SrCaMg₂Sn₂ (P3m1) was studied in DFT (r2SCAN), where its imaginary part of the interband dielectric function at 3 eV equals 15 and its imaginary part of the interband dielectric function at 5 eV equals 4.9.
Within r²SCAN+SOC, CrF₆ (R3̄) is found to have a spin-orbit-induced spin splitting in the valence band of 0.00 meV, an α (VB spin splitting) of 0.00 eV Å, a conduction-electron spin splitting of 0.00 meV and a conduction-band spin-splitting coefficient α of 0.00 eV Å.
C₁₂H₈FeMoN₂O₄ (P2₁/m) was studied in r²SCAN+rVV10, where its elastic constant C46 equals 2.6 GPa.
Eu₃PbN (Pm3̄m) was studied in r²SCAN+rVV10, where its Vzz at the Eu nucleus equals -28.4 ×10²¹ V/m², its electric field gradient asymmetry η at the europium nucleus equals 0.00, its Eu quadrupolar coupling magnitude equals 621 MHz, its highest Eu NQR frequency equals 186 MHz, its Vzz at the Pb nucleus equals 0.00 ×10²¹ V/m² and its Vzz at the N nucleus equals 0.00 ×10²¹ V/m².
NH₄CdBr₃ (Pnma) was studied in hybrid DFT (HSE06), where its calculated smallest direct band-gap energy Eg,dir equals 4.19 eV and its calculated electronic band gap Eg with SOC included equals 4.00 eV.
Within r²SCAN+rVV10, Ag₂Al₂TeSe₃ (C2) is found to have an E_above_hull of 29 meV per atom, an atomisation energy per atom of 3.68 eV/atom, a D_calc of 5.13 g/cc and a spin-orbit-corrected formation energy per atom of -0.619 eV/atom.
Within DFT (r2SCAN), Tl₄Sb₂O₅ (Cm) is found to have a valence band DOS mass of 2.5 mₑ, an effective density of states in the valence band at 300 K of 9.7e+19 cm⁻³ and a splitting of the top two valence bands of 0.33 eV.
Ac₂MgVO₆ (R3̄) was studied in r²SCAN+U, where its magnitude of ms(V) with SOC equals 0.80 Bohr magnetons and its net spin magnetic moment including spin–orbit interaction equals 1.00 μB per formula unit.
GaNpO₄(OH)₂ (P1̄) was studied in DFT (r2SCAN), where its Vzz at the Ga nucleus equals -10.3 ×10²¹ V/m², its electric field gradient asymmetry η at the gallium nucleus equals 0.25, its Ga quadrupolar coupling magnitude equals 42.5 MHz, its highest Ga NQR frequency equals 21.5 MHz, its Vzz at the Np nucleus equals -57.8 ×10²¹ V/m² and its electric field gradient asymmetry η at the neptunium nucleus equals 0.41.
Sr₂B₂S₅ (P1) was studied in r²SCAN+rVV10, where its effective mass of electrons at an angle of 7° to [11̄0] equals 1.3 mₑ, its effective electron mass at 22° to the a* axis equals 3.5 mₑ and its electron effective mass at 3° from the c axis equals 7.5 mₑ.
KAlSiO4 (P31c) was studied in DFT (r2SCAN), where its conduction-band density-of-states effective mass equals 0.50 mₑ, its effective density of states in the conduction band at 300 K equals 8.9e+18 cm⁻³, its energy separation to the next conduction band equals 1.93 eV, its effective mass of holes equals 2.8 mₑ, its valence band DOS mass equals 5.8 mₑ and its effective density of states in the valence band at 300 K equals 3.5e+20 cm⁻³.
BaNiSn3 (I4mm) was studied in DFT (r2SCAN), where its unscreened Drude plasma frequency ħω_p equals 4.17 eV, its smallest eigenvalue of the unscreened plasma frequency tensor equals 3.59 eV, its lowest bulk plasmon energy equals 11.81 eV, its LSPR quality factor −ε′/ε″ (λ = 633 nm) equals 0.14, its percentage of solar radiation absorbed by an opaque slab equals 41 % and its daylight transmission at 10 nm thickness equals 22 %.